Simulation summary

At the r2SCAN meta-GGA level, a Zn atom (bonded to 5 O and 1 H; to 6 O without the defect; 2.05 Å from the defect) at interstitial H (charge -1; as H on metal; nearest metals Ga at 1.6 Å, Zn at 2.0 Å, Ga at 3.1 Å, Zn at 3.1 Å and Zn at 3.2 Å) in amorphous ternary oxide containing gallium and zinc in a mole ratio of 5 to 1 (remark: such values missed their lab check; a learned potential made the glass; usually not the lowest form at this charge; includes a lasting rearrangement of the glass) shows an electric quadrupole interaction constant C_Q(⁶⁷Zn) of -14.3 MHz and an EFG asymmetry parameter η of 0.85.
According to r2SCAN meta-GGA, a Zn atom (bonded to 4 O; 2.61 Å from the defect) at interstitial H (charge +1; as a hydroxyl; nearest metals Zn at 2.5 Å, Ga at 2.5 Å, Zn at 2.6 Å, Zn at 2.9 Å and Zn at 3.1 Å) in amorphous ternary oxide containing gallium and zinc in a mole ratio of 1 to 2 (remark: such values missed their lab check; a learned potential made the glass) has an electric quadrupole interaction constant C_Q(⁶⁷Zn) of -31.1 MHz and an EFG asymmetry parameter η of 0.45.
At the LAK on r2SCAN geometries level, a Zn atom (bonded to 4 O; 3.72 Å from the defect) at an O vacancy with one H 4.0 Å away (charge -1; as H on metal; the missing O was bonded to 2 In and 1 Ga; the metals nearest to the vacant site are Zn at 1.7 Å, In at 2.0 Å, In at 2.5 Å, Zn at 3.0 Å and Ga at 3.5 Å) in a-InGaZnO4 model prepared by cooling at 270 K/ps (remark: such values missed their lab check; a learned potential made the glass; it may ionize in a larger cell; metals trap two of the electrons, and in HSE06 such forms are almost never as stable as charge +1) shows an electric quadrupole interaction constant C_Q(⁶⁷Zn) of -19.7 MHz.
According to LAK on r2SCAN geometries, a Zn atom (bonded to 4 O; 3.18 Å from the defect) at interstitial H (charge -1; as a hydroxyl; nearest metals Zn at 2.5 Å, Zn at 2.5 Å, In at 2.7 Å, Ga at 2.7 Å and Zn at 3.2 Å) in non-crystalline In–Ga–Zn oxide with [In]:[Ga]:[Zn] = 2:1:3 (remark: such values missed their lab check; a learned potential made the glass; it may ionize in a larger cell; metals trap two of the electrons, and in HSE06 such forms are almost never as stable as charge +1) has an electric quadrupole interaction constant C_Q(⁶⁷Zn) of 23.7 MHz.
At the HSE06 on r2SCAN geometries level, a Zn atom (bonded to 4 O at 1.93 to 2.03 Å) in amorphous ternary oxide containing indium and zinc in a mole ratio of 1 to 2 (melt-quench model no. 3, without defects) (remark: such values missed their lab check; a learned potential made the glass) shows an electric quadrupole interaction constant C_Q(⁶⁷Zn) of 25.4 MHz.
According to r2SCAN meta-GGA, a Zn atom (bonded to 4 O at 1.92 to 2.02 Å) (the higher in coupling of 2 such) in amorphous ternary oxide containing indium and zinc in a mole ratio of 1 to 3 (melt-quench model no. 6, without defects) (remark: such values missed their lab check; a learned potential made the glass; the sign means little, as η is near 1) has an electric quadrupole interaction constant C_Q(⁶⁷Zn) of 12.1 MHz and an EFG asymmetry parameter η of 0.93.
At the r2SCAN meta-GGA level, a Zn atom (bonded to 4 O; 3.11 Å from the defect) at interstitial H (charge -1; as H on metal; nearest metals In at 1.9 Å, In at 2.0 Å, In at 2.9 Å, Zn at 3.1 Å and Zn at 3.4 Å) in amorphous ternary oxide containing indium and zinc in a mole ratio of 5 to 1 (remark: such values missed their lab check; a learned potential made the glass; usually not the lowest form at this charge; the sign means little, as η is near 1) shows an electric quadrupole interaction constant C_Q(⁶⁷Zn) of -21.6 MHz and an EFG asymmetry parameter η of 0.94.
According to LAK on r2SCAN geometries, a Zn atom (bonded to 4 O; 3.26 Å from the defect) at an O vacancy holding one H (charge -1; as H on metal; the missing O was bonded to 2 Ga and 2 Zn; nearest metals Ga at 1.8 Å, Zn at 2.2 Å, Ga at 2.4 Å, Zn at 3.3 Å and Ga at 3.6 Å) in non-crystalline In–Ga–Zn oxide with [In]:[Ga]:[Zn] = 1:3:2 (remark: such values missed their lab check; a learned potential made the glass; metals trap two of the electrons, and in HSE06 such forms are almost never as stable as charge +1) has an electric quadrupole interaction constant C_Q(⁶⁷Zn) of 11.8 MHz.
At the r2SCAN meta-GGA level, a Zn atom (neighbours O at 1.93, 1.94 and 2.06 Å; H at 1.74 Å; nearest metal Zn at 2.85 Å; 1.74 Å from the defect) at interstitial H (charge -1; as H on metal; nearest metals Zn at 1.7 Å, In at 1.9 Å, Zn at 2.8 Å, Zn at 3.0 Å and Zn at 3.4 Å) in amorphous ternary oxide containing indium and zinc in a mole ratio of 2 to 1 (remark: such values missed their lab check; a learned potential made the glass; usually not the lowest form at this charge; includes a lasting rearrangement of the glass) shows an electric quadrupole interaction constant C_Q(⁶⁷Zn) of -24.8 MHz and an EFG asymmetry parameter η of 0.49.
According to r2SCAN meta-GGA, a Zn atom (bonded to 5 O; 3.07 Å from the defect) at interstitial H (charge +1; as a hydroxyl; nearest metals In at 2.7 Å, In at 2.7 Å, In at 2.9 Å, Zn at 3.1 Å and In at 3.1 Å) in amorphous In-Ga-Zn oxide (In:Ga:Zn = 10:1:1) (remark: such values missed their lab check; a learned potential made the glass) has an electric quadrupole interaction constant C_Q(⁶⁷Zn) of -28.7 MHz and an EFG asymmetry parameter η of 0.42.
According to HSE06 on r2SCAN geometries, a Zn atom (bonded to 4 O; 3.93 Å from the defect) at an O vacancy holding two H (charge +2; as one H on metal and a hydroxyl; the missing O was bonded to 2 In and 2 Zn; nearest metals Zn at 1.9 Å, Zn at 1.9 Å, In at 2.6 Å, In at 2.9 Å and Zn at 3.3 Å) in amorphous In-Zn oxide (In:Zn = 1:5) (remark: such values missed their lab check; a learned potential made the glass) has an electric quadrupole interaction constant C_Q(⁶⁷Zn) of -7.8 MHz.
According to LAK on r2SCAN geometries, a Zn atom (bonded to 4 O; 3.34 Å from the defect) at an O vacancy with two H 3.4 and 5.8 Å away (charge +2; as one H on metal and a hydroxyl; the missing O was bonded to 2 Ga and 1 Zn; the metals nearest to the vacant site are Ga at 1.7 Å, Ga at 2.0 Å, Zn at 2.2 Å, Ga at 3.3 Å and Zn at 3.4 Å) in amorphous Ga-Zn oxide (Ga:Zn = 2:1) (remark: such values missed their lab check; a learned potential made the glass; includes a lasting rearrangement of the glass) has an electric quadrupole interaction constant C_Q(⁶⁷Zn) of -13.8 MHz.
At the HSE06 on r2SCAN geometries level, a Zn atom (bonded to 4 O; 3.15 Å from the defect) at an O vacancy holding one H (charge -1; as H on metal; the missing O was bonded to 1 In, 2 Ga and 1 Zn; nearest metals Ga at 1.8 Å, Ga at 2.2 Å, In at 2.5 Å, Ga at 3.0 Å and Zn at 3.2 Å) in non-crystalline In–Ga–Zn oxide with [In]:[Ga]:[Zn] = 3:2:1 (remark: such values missed their lab check; a learned potential made the glass; it may ionize in a larger cell; metals trap two of the electrons, and in HSE06 such forms are almost never as stable as charge +1; includes a lasting rearrangement of the glass) shows an electric quadrupole interaction constant C_Q(⁶⁷Zn) of 36.2 MHz.
At the LAK on r2SCAN geometries level, a Zn atom (bonded to 4 O; 2.46 Å from the defect) at interstitial H (charge +1; as a hydroxyl; nearest metals Zn at 2.3 Å, Zn at 2.3 Å, Zn at 2.5 Å, Zn at 2.6 Å and Zn at 2.6 Å) in amorphous Ga-Zn oxide (Ga:Zn = 1:5) (remark: such values missed their lab check; a learned potential made the glass; the sign means little, as η is near 1) shows an electric quadrupole interaction constant C_Q(⁶⁷Zn) of -20.8 MHz.
At the LAK on r2SCAN geometries level, a Zn atom (bonded to 5 O; 3.91 Å from the defect) at an O vacancy with one H 4.0 Å away (charge -1; as H on metal; the missing O was bonded to 2 Ga and 2 Zn; the metals nearest to the vacant site are Ga at 1.3 Å, Zn at 1.8 Å, Zn at 2.0 Å, Zn at 3.1 Å and Ga at 3.6 Å) in non-crystalline In–Ga–Zn oxide with [In]:[Ga]:[Zn] = 1:3:6 (remark: such values missed their lab check; a learned potential made the glass; metals trap two of the electrons, and in HSE06 such forms are almost never as stable as charge +1; includes a lasting rearrangement of the glass) shows an electric quadrupole interaction constant C_Q(⁶⁷Zn) of 17.7 MHz.
According to r2SCAN meta-GGA, a Zn atom (bonded to 4 O; to 5 O without the defect; 2.48 Å from the defect) at interstitial H (charge +1; as a hydroxyl; nearest metals Zn at 2.5 Å, Ga at 2.5 Å, Zn at 2.5 Å, Zn at 2.6 Å and Ga at 2.8 Å) in amorphous Ga-Zn oxide (Ga:Zn = 1:1) (remark: such values missed their lab check; a learned potential made the glass; includes a lasting rearrangement of the glass) has an electric quadrupole interaction constant C_Q(⁶⁷Zn) of -18.1 MHz and an EFG asymmetry parameter η of 0.18.
At the LAK on r2SCAN geometries level, a Zn atom (bonded to 4 O; 3.99 Å from the defect) at an O vacancy (charge +2; the missing O was bonded to 4 In; nearest metals In at 2.6 Å, In at 2.7 Å, In at 2.7 Å, In at 2.8 Å and Zn at 3.4 Å) in amorphous In-Zn oxide (In:Zn = 1:1) (remark: such values missed their lab check; a learned potential made the glass; includes a lasting rearrangement of the glass; the sign means little, as η is near 1) shows an electric quadrupole interaction constant C_Q(⁶⁷Zn) of 19.7 MHz.
At the HSE06 on r2SCAN geometries level, a Zn atom (bonded to 4 O at 1.90 to 2.28 Å) in non-crystalline In–Ga–Zn oxide with [In]:[Ga]:[Zn] = 1:1:2 (melt-quench model no. 8, without defects) (remark: such values missed their lab check; a learned potential made the glass) shows an electric quadrupole interaction constant C_Q(⁶⁷Zn) of 36.2 MHz.
At the r2SCAN meta-GGA level, a Zn atom (bonded to 5 O at 1.89 to 2.32 Å) in non-crystalline In–Ga–Zn oxide with [In]:[Ga]:[Zn] = 5:1:3 (melt-quench model no. 5, without defects) (remark: such values missed their lab check; a learned potential made the glass) shows an electric quadrupole interaction constant C_Q(⁶⁷Zn) of 24.7 MHz and an EFG asymmetry parameter η of 0.73.
According to HSE06 on r2SCAN geometries, a Zn atom (bonded to 4 O; to 5 O without the defect; 2.74 Å from the defect) at an O vacancy holding one H (charge +1; as H on metal; the missing O was bonded to 2 Ga and 2 Zn; nearest metals Ga at 1.8 Å, Ga at 1.9 Å, Zn at 2.5 Å, Zn at 2.7 Å and Zn at 3.3 Å) in amorphous In-Ga-Zn oxide (In:Ga:Zn = 1:1:4) (remark: such values missed their lab check; a learned potential made the glass; includes a lasting rearrangement of the glass) has an electric quadrupole interaction constant C_Q(⁶⁷Zn) of 21.1 MHz.
According to r2SCAN meta-GGA, a Zn atom (bonded to 4 O at 1.93 to 2.02 Å) in amorphous In-Ga-Zn oxide (In:Ga:Zn = 2:1:2) (defect-free, quenched sample 6) (remark: such values missed their lab check; a learned potential made the glass) has an electric quadrupole interaction constant C_Q(⁶⁷Zn) of 16.5 MHz and an EFG asymmetry parameter η of 0.73.
At the LAK on r2SCAN geometries level, a Zn atom (bonded to 4 O; 3.15 Å from the defect) at an O vacancy (charge +2; the missing O was bonded to 2 In, 1 Ga and 1 Zn; nearest metals Zn at 2.3 Å, In at 2.5 Å, In at 2.7 Å, Ga at 2.9 Å and In at 3.1 Å) in non-crystalline In–Ga–Zn oxide with [In]:[Ga]:[Zn] = 3:1:1 (remark: such values missed their lab check; a learned potential made the glass) shows an electric quadrupole interaction constant C_Q(⁶⁷Zn) of 16.7 MHz.
At the LAK on r2SCAN geometries level, a Zn atom (bonded to 4 O; 3.81 Å from the defect) at interstitial H (charge -1; as a hydroxyl; nearest metals Zn at 2.3 Å, Zn at 2.6 Å, In at 2.7 Å, In at 2.9 Å and In at 2.9 Å) in amorphous In-Ga-Zn oxide (In:Ga:Zn = 5:1:6) (remark: such values missed their lab check; a learned potential made the glass; it may ionize in a larger cell; metals trap two of the electrons, and in HSE06 such forms are almost never as stable as charge +1; includes a lasting rearrangement of the glass) shows an electric quadrupole interaction constant C_Q(⁶⁷Zn) of 16.9 MHz.
At the r2SCAN meta-GGA level, a Zn atom (bonded to 4 O; 2.45 Å from the defect) at interstitial H (charge -1; as H on metal; nearest metals Ga at 1.6 Å, Zn at 2.4 Å, Ga at 2.8 Å, Zn at 2.9 Å and Ga at 3.0 Å) in non-crystalline In–Ga–Zn oxide with [In]:[Ga]:[Zn] = 1:4:1 (remark: such values missed their lab check; a learned potential made the glass; usually not the lowest form at this charge; the sign means little, as η is near 1) shows an electric quadrupole interaction constant C_Q(⁶⁷Zn) of -27.6 MHz and an EFG asymmetry parameter η of 0.97.